DFT results

Al on Hf's site next to Ta on Hf's site in HfO2 (space group Pca21) (charge +1, spin 1/2, about C1 symmetry, nucleus: Hf with 7 O at 2.04 to 2.26 Å, 3.68 Å from the atom with the most spin) was studied in DFT-HSE06 (remark: the electron may be partly the host's own; the isotropic part lacks core polarization), where its ¹⁷⁷Hf HFC principal value A_ii (lowest in magnitude) equals -5.08 MHz, its hafnium-177 hyperfine interaction tensor eigenvalue with the middle absolute value equals -5.52 MHz and its largest-magnitude principal value of the ¹⁷⁷Hf hyperfine tensor equals -5.64 MHz.